First-principles data

r2SCAN, fully quasi-harmonic run on alpha-magnesium dihydride finished: direction-averaged CLTE at 300 K (full QHA with r2SCAN) = 8.2 10⁻⁶/K
r2SCAN+rVV10 run on hafnium diphosphide (HfP2) (Pnma) finished: direction-averaged CLTE at 300 K (full QHA with r2SCAN) = 8.1 10⁻⁶/K, absolute ratio of negative- to positive-Grüneisen mode contributions to thermal expansion at 300 K, calculated with r²SCAN = 0.0 %
r2SCAN, fully quasi-harmonic run on HfO2 (Pca21) finished: direction-averaged CLTE at 300 K (full QHA with r2SCAN) = 6.9 10⁻⁶/K; vs experiment: HfO2 (phase not stated): linear thermal expansion coefficient 6 10⁻⁶/K
r2SCAN+rVV10, fully quasi-harmonic run on trigonal dilithium hexafluorozirconate finished: direction-averaged CLTE at 300 K (full QHA with r2SCAN) = 22.8 10⁻⁶/K
r2SCAN+rVV10, fully quasi-harmonic run on Cu2GaS2Br (I-4m2) finished: direction-averaged CLTE at 300 K (full QHA with r2SCAN) = 10.6 10⁻⁶/K
r2SCAN+rVV10, fully quasi-harmonic run on ThMnSbN (P4/nmm) finished: direction-averaged CLTE at 300 K (full QHA with r2SCAN) = 9.6 10⁻⁶/K